Computed values

When gaseous Zn(NCO) (name: (isocyanato)zinc) is calculated with ωB97M-V//ωB97X-D3(BJ), the Zn(4s) character of the attached electron's orbital at the anion's equilibrium geometry is 77 %, the N(2p) character of the attached electron's orbital at the anion's equilibrium geometry is 8 %, the N(2s) character of the attached electron's orbital at the anion's equilibrium geometry is 5 %, the fraction of the relaxed anion's excess-electron orbital outside the occupied free-atom shells is 7 % and the root-mean-square orbital radius r_rms of the excess electron (relaxed anion) is 2.0 Å. When gaseous ZnCl2(PMe3) (name: dichloro(trimethylphosphine)zinc) is calculated with ωB97M-V//ωB97X-D3(BJ), the Zn(4s) character of the attached electron's orbital at the anion's equilibrium geometry is 52 %, the Cl(3p) character of the attached electron's orbital at the anion's equilibrium geometry is 13 %, the P(3p) character of the attached electron's orbital at the anion's equilibrium geometry is 5 %, the fraction of the relaxed anion's excess-electron orbital outside the occupied free-atom shells is 22 % and the root-mean-square orbital radius r_rms of the excess electron (relaxed anion) is 2.2 Å. We ran ωB97M-V//ωB97X-D3(BJ) on gaseous ZnH(OSiMe3) (name: hydrido(trimethylsiloxo)zinc) and found that its Zn(4s) character of the attached electron's orbital at the anion's equilibrium geometry is 43 %, its H(1s) character of the attached electron's orbital at the anion's equilibrium geometry is 21 %, its fraction of the relaxed anion's excess-electron orbital outside the occupied free-atom shells is 30 % and its root-mean-square orbital radius r_rms of the excess electron (relaxed anion) is 2.1 Å.